Relaxed structures from a DFT study of SiCl adsorbed on Ni-terminated δ-Ni2Si(100) (axes b < a < c) precovered with 15.3 Si per nm²

They can include metastable forms and reference structures, such as a clean host or a free molecule. Learned potentials proposed many of the starting structures, and made any amorphous part.

A slab (ClNi48Si41), relaxed in rev-vdW-DF2 with the first 32 atoms held:
90
Lattice="10.2355 0 0 -0.551 10.2207 0 0 0 25" pbc="T T F"
Ni 0.311 1.679 6
Ni 7.85 4.234 6
Ni 5.154 6.789 6
Ni 2.457 9.344 6
Ni 4.737 0.949 6.646
Ni 2.041 3.504 6.646
Ni 9.58 6.059 6.646
Ni 6.883 8.614 6.646
Si 9.008 0.055 6.872
Si 6.311 2.61 6.872
Si 3.615 5.165 6.872
Si 0.918 7.72 6.872
Si 2.542 1.332 7.232
Si -0.155 3.887 7.232
Si 7.384 6.443 7.232
Si 4.687 8.998 7.232
Ni 8.507 2.226 7.459
Ni 5.81 4.782 7.459
Ni 3.114 7.337 7.459
Ni 0.417 9.892 7.459
Ni 6.777 0.401 8.104
Ni 4.081 2.956 8.104
Ni 1.384 5.511 8.104
Ni 8.923 8.067 8.104
Ni 0.762 2.154 8.508
Ni 8.3 4.709 8.508
Ni 5.604 7.264 8.508
Ni 2.907 9.819 8.508
Ni 9.268 0.329 9.154
Ni 6.571 2.884 9.154
Ni 3.874 5.439 9.154
Ni 1.178 7.994 9.154
Si 4.996 1.222 9.29
Si 2.305 3.782 9.313
Si 9.844 6.338 9.287
Si 7.147 8.893 9.313
Si 8.773 2.501 9.712
Si 6.07 5.062 9.712
Si 3.369 7.614 9.712
Si 0.68 10.162 9.712
Ni 2.8 1.606 9.919
Ni 0.114 4.165 9.9
Ni 7.647 6.726 9.9
Ni 4.947 9.27 9.919
Ni 7.247 0.905 10.62
Ni 4.558 3.453 10.62
Ni 1.846 6.048 10.668
Ni 9.434 8.557 10.668
Ni 0.262 1.61 11.076
Ni 7.791 4.171 11.065
Ni 5.088 6.736 11.076
Ni 2.349 9.231 11.121
Ni 9.547 6.025 11.524
Ni 4.717 0.928 11.559
Ni 1.98 3.493 11.596
Ni 6.875 8.553 11.596
Si 6.257 2.552 11.987
Si 3.56 5.108 11.95
Si 8.402 10.218 11.95
Si 2.482 1.314 12.148
Si 10.009 3.854 12.132
Si 7.354 6.369 12.132
Si 4.672 8.937 12.148
Si 0.83 7.627 12.152
Ni 8.504 2.225 12.559
Ni 5.809 4.779 12.559
Ni 3.121 7.285 12.632
Ni 0.365 9.897 12.632
Ni 6.792 0.296 13.096
Ni 3.975 2.966 13.096
Ni 1.172 5.446 13.152
Ni 8.869 7.852 13.152
Si 2.569 9.462 13.559
Si 0.097 1.396 14.037
Si 4.883 6.56 14.037
Si 4.724 0.935 14.053
Si 1.782 3.173 14.112
Si 7.61 3.981 14.072
Si 6.566 8.338 14.112
Si 9.3 5.764 14.296
Si 8.032 1.687 14.776
Si 5.297 4.278 14.776
Si 2.527 6.508 14.847
Si -0.379 9.262 14.847
Si 6.459 0.045 15.512
Si 3.742 2.619 15.512
Si 0.989 4.875 15.562
Si 8.309 7.638 15.562
Si 1.741 8.589 15.559
Cl 2.479 9.367 17.337

A slab (ClNi48Si41), relaxed in rev-vdW-DF2 with the first 32 atoms held:
90
Lattice="10.2355 0 0 -0.551 10.2207 0 0 0 25" pbc="T T F"
Ni 0.311 1.679 6
Ni 7.85 4.234 6
Ni 5.154 6.789 6
Ni 2.457 9.344 6
Ni 4.737 0.949 6.646
Ni 2.041 3.504 6.646
Ni 9.58 6.059 6.646
Ni 6.883 8.614 6.646
Si 9.008 0.055 6.872
Si 6.311 2.61 6.872
Si 3.615 5.165 6.872
Si 0.918 7.72 6.872
Si 2.542 1.332 7.232
Si -0.155 3.887 7.232
Si 7.384 6.443 7.232
Si 4.687 8.998 7.232
Ni 8.507 2.226 7.459
Ni 5.81 4.782 7.459
Ni 3.114 7.337 7.459
Ni 0.417 9.892 7.459
Ni 6.777 0.401 8.104
Ni 4.081 2.956 8.104
Ni 1.384 5.511 8.104
Ni 8.923 8.067 8.104
Ni 0.762 2.154 8.508
Ni 8.3 4.709 8.508
Ni 5.604 7.264 8.508
Ni 2.907 9.819 8.508
Ni 9.268 0.329 9.154
Ni 6.571 2.884 9.154
Ni 3.874 5.439 9.154
Ni 1.178 7.994 9.154
Si 5.006 1.232 9.322
Si 2.299 3.789 9.293
Si 9.845 6.342 9.326
Si 7.145 8.894 9.289
Si 8.777 2.491 9.694
Si 6.061 5.06 9.736
Si 3.38 7.621 9.68
Si 0.684 10.161 9.722
Ni 2.801 1.61 9.903
Ni 0.106 4.171 9.919
Ni 7.643 6.72 9.901
Ni 4.944 9.282 9.912
Ni 4.529 3.465 10.617
Ni 7.297 0.879 10.66
Ni 1.899 6.054 10.675
Ni 9.39 8.599 10.652
Ni 7.817 4.129 11.029
Ni 0.201 1.567 11.115
Ni 4.994 6.706 11.133
Ni 2.376 9.182 11.15
Ni 6.829 8.557 11.531
Ni 4.68 0.877 11.601
Ni 1.982 3.52 11.553
Ni 9.454 6.017 11.584
Si 6.251 2.5 11.941
Si 0.802 7.63 12.01
Si 2.477 1.318 12.116
Si 9.971 3.849 12.141
Si 3.539 5.093 12.091
Si 7.271 6.391 12.141
Si 4.63 8.894 12.138
Si 8.358 10.169 12.136
Ni 5.869 4.682 12.494
Ni 0.393 9.877 12.648
Ni 8.443 2.214 12.662
Ni 3.122 7.28 12.887
Ni 6.716 0.197 13.13
Ni 4.038 2.905 13.076
Ni 1.148 5.511 13.113
Ni 8.762 7.984 13.101
Si 0.389 1.798 13.589
Si 2.396 9.351 13.635
Si 5.059 6.493 13.853
Si 4.55 0.827 14.123
Si 1.983 3.504 14.072
Si 7.588 3.785 14.225
Si 9.2 5.603 14.186
Si 6.609 8.31 14.193
Si 1.76 7.129 14.746
Si 5.309 4.296 14.763
Si -0.058 8.794 14.823
Si 7.845 1.435 14.898
Si 3.745 2.673 15.518
Si 8.393 7.405 15.515
Si 10.005 0.696 15.553
Si 0.924 5.082 15.591
Si 5.641 10.118 15.555
Cl 0.467 1.457 17.36

A slab (ClNi48Si41), relaxed in rev-vdW-DF2 with the first 32 atoms held:
90
Lattice="10.2355 0 0 -0.551 10.2207 0 0 0 25" pbc="T T F"
Ni 0.311 1.679 6
Ni 7.85 4.234 6
Ni 5.154 6.789 6
Ni 2.457 9.344 6
Ni 4.737 0.949 6.646
Ni 2.041 3.504 6.646
Ni 9.58 6.059 6.646
Ni 6.883 8.614 6.646
Si 9.008 0.055 6.872
Si 6.311 2.61 6.872
Si 3.615 5.165 6.872
Si 0.918 7.72 6.872
Si 2.542 1.332 7.232
Si -0.155 3.887 7.232
Si 7.384 6.443 7.232
Si 4.687 8.998 7.232
Ni 8.507 2.226 7.459
Ni 5.81 4.782 7.459
Ni 3.114 7.337 7.459
Ni 0.417 9.892 7.459
Ni 6.777 0.401 8.104
Ni 4.081 2.956 8.104
Ni 1.384 5.511 8.104
Ni 8.923 8.067 8.104
Ni 0.762 2.154 8.508
Ni 8.3 4.709 8.508
Ni 5.604 7.264 8.508
Ni 2.907 9.819 8.508
Ni 9.268 0.329 9.154
Ni 6.571 2.884 9.154
Ni 3.874 5.439 9.154
Ni 1.178 7.994 9.154
Si 5.005 1.232 9.319
Si 2.301 3.786 9.287
Si 9.851 6.345 9.34
Si 7.15 8.889 9.287
Si 8.775 2.486 9.723
Si 6.055 5.063 9.723
Si 3.369 7.628 9.691
Si 0.694 10.163 9.691
Ni 2.802 1.608 9.897
Ni 0.106 4.17 9.917
Ni 7.653 6.718 9.917
Ni 4.949 9.273 9.897
Ni 7.231 0.899 10.636
Ni 4.554 3.436 10.636
Ni 1.868 6.072 10.662
Ni 9.457 8.58 10.662
Ni 7.768 4.147 11.04
Ni 0.251 1.534 11.109
Ni 5.012 6.721 11.109
Ni 2.299 9.177 11.205
Ni 2.011 3.455 11.55
Ni 6.835 8.582 11.55
Ni 4.652 0.859 11.58
Ni 9.498 5.973 11.614
Si 3.534 5.096 11.995
Si 8.392 10.191 11.995
Si 2.452 1.277 12.115
Si 6.189 2.481 12.06
Si -0.175 3.756 12.134
Si 7.254 6.415 12.134
Si 0.808 7.604 12.108
Si 4.637 8.905 12.115
Ni 8.45 2.196 12.523
Ni 5.783 4.723 12.523
Ni 3.168 7.286 12.866
Ni 0.364 9.944 12.866
Ni 6.662 0.296 13.116
Ni 3.982 2.836 13.116
Ni 1.328 5.375 13.072
Ni 8.789 8.003 13.072
Si 7.893 4.279 13.47
Si 2.476 9.364 13.656
Si 0.011 1.565 13.904
Si 5.056 6.483 13.903
Si 1.74 3.252 14.085
Si 9.487 5.962 14.13
Si 6.647 8.301 14.085
Si 4.622 0.828 14.248
Si 1.882 6.987 14.714
Si 0.135 8.642 14.714
Si 8.015 1.403 14.826
Si 5.015 4.246 14.826
Si 3.502 2.588 15.55
Si 7.116 3.459 15.523
Si 5.889 10.024 15.55
Si 0.964 5.007 15.584
Si 8.441 7.621 15.584
Cl 7.849 4.232 17.31
